Task: estimate the r2SCAN meta-GGA result for orthorhombic Ir₄RhNb [Cmmm].
Answer: 11 component of the elastic stiffness tensor in Voigt notation 536 GPa, 12 component of the elastic stiffness tensor in Voigt notation 242 GPa, 13 component of the elastic stiffness tensor in Voigt notation 225 GPa, 22 component of the elastic stiffness tensor in Voigt notation 515 GPa, 23 component of the elastic stiffness tensor in Voigt notation 225 GPa and 33 component of the elastic stiffness tensor in Voigt notation 532 GPa

Q: What does r2SCAN meta-GGA give for orthorhombic Ga₂Mg₄Ba [Cmmm]?
A: The 44 component of the elastic stiffness tensor in Voigt notation is 39.0 GPa, the 55 component of the elastic stiffness tensor in Voigt notation is 28.4 GPa and the 66 component of the elastic stiffness tensor in Voigt notation is 38.3 GPa.